Calculated properties

Ta_1 on W(100) / RPBE (remark: the same calculation in r2SCAN+rVV10 missed its lab check on metal adatoms) / E$_{b}$ of the adatom relative to the free atom (negative = bound): -7.546 eV
bare anatase TiO$_{2}$(001), etch step *TiF2 + HF(g) → *TiF2-F + H (on 1 F) (HF splitting its H-F bond; once the site has reacted with 2 HF), 1.28 nm² slab cell / r2SCAN+rVV10 (remark: not checked against measurements; other bonds change too; the product isn't quite the equation's; the surface is metastable, as it has a lower form) / reaction energy relative to the separated reactants: -0.83 eV
ZrSiO4 (I41/amd), F on O's site next to a vacancy of Si, charge -3, atom: F with 2 Zr at 2.04 to 2.23 Å and 2 O at 2.41 to 2.59 Å, part of the defect / PBEsol ΔSCF on r2SCAN geometries (remark: such values missed their lab check, which had only other elements) / F 1s BE shift referenced to the fluorine-on-oxygen defect with charge +1: -4.19 eV
clean (111) surface of copper, surface Cu atom (bonded to 9 Cu, and to Mo of the adsorbate; 0.1 Å below the adsorbate-free surface's top heavy atom; Cu-Cu 2.45 to 2.58 Å, Cu-adsorbate Mo 3.07 Å) beside the adsorbed product of the step MoO2Cl2 → MoOCl2* + O*, 1.14 nm⁻² coverage / r2SCAN on r2SCAN+rVV10 geometries (remark: not fully relaxed in its magnetic state; the product may have lower forms) / ground-state partial charge on Cu from Bader analysis: -0.04 e / Bader charge on core-ionised Cu, counting the hole's positive charge: 0.44 e